Compound & Space group & System & Method & Remark & Result \\
\hline
monoclinic WMo4Se10 & Cm & isolated sheet, 1 layer & r2SCAN+SOC & - & mean electron mass 0.44 m_e \\
LaPt2Ge & Pnma & (100) surface, 11.4 Å film & optPBE-vdW & - & density of states within about 0.2 eV of the Fermi level 0.568 states/eV per atom \\
orthorhombic TaPd6Cu5 & Cmmm & (010) surface plane, 11.8 Å film & r2SCAN & - & density of states within about 0.2 eV of the Fermi level 0.309 states/eV per atom \\
TlNiGaF6 & P312 & neutral Li interstitial, 27-atom cell & DD-RSH-CAM & - & theoretical widest gap near the Fermi level 6.375 eV; theoretical gap between filled and empty levels 0.000 eV; net spin moment of the cell 5 μB; largest spin moment on one atom 1.870 μB \\
trigonal In3AlAs2Sb2 & P3m1 & (11-20) surface plane, 10.9 Å film & LDA & - & electron affinity 4.31 eV \\
tetragonal Cd2SnSiP4 & I-4 & (100) surface plane, 5.8 Å film & HSE06 & - & theoretical band gap 1.43 eV \\
tetragonal Ti2PdNi2 & P4/mbm & (100) surface plane, 10.1 Å film & AM05 & doubtful: it includes the strain energy of another functional's geometry & surface energy 2.61 J/m2 \\
orthorhombic Pb8Se3Te5 & Pmm2 & neutral Te vacancy (site 3 of 3), 32-atom cell & HSE06 & - & theoretical widest gap near the Fermi level 0.421 eV; theoretical gap between filled and empty levels 0.421 eV \\
monoclinic Ba5Sb2O2 & C2/m & - & PBEsol & - & mean electron mass 0.81 m_e \\
monoclinic Nb3VMo2Al2 & C2 & - & r2SCAN & - & mean distance from V to its 14 nearest neighbours 2.931 Å; mean distance from Nb to its 14 nearest neighbours 2.935 Å \\
tetragonal AgIn2AsSe2 & I-4m2 & (100) surface plane, 4.3 Å film & WC & doubtful: it includes the strain energy of another functional's geometry & surface energy 0.36 J/m2 \\
cubic CdPo & F-43m & (110) surface plane, 11.8 Å film & r2SCAN & - & ionization energy 5.06 eV \\
rhombohedral LaY4Al2 & R-3m & - & r2SCAN+SOC & - & density of states within about 0.2 eV of the Fermi level 0.821 states/eV per atom \\
cubic VCr4Al & F-43m & - & HSE06 & - & density of states within about 0.4 eV of the Fermi level 0.339 states/eV per atom \\
tetragonal Sc12GaAl3 & P4/mmm & neutral Sc vacancy (site 5 of 5), 32-atom cell & r2SCAN & - & density of states within about 0.4 eV of the Fermi level 1.236 states/eV per atom \\
orthorhombic CaO2 & Immm & (001) surface plane, 6.8 Å film & SCAN+rVV10 & - & ionization energy 3.86 eV \\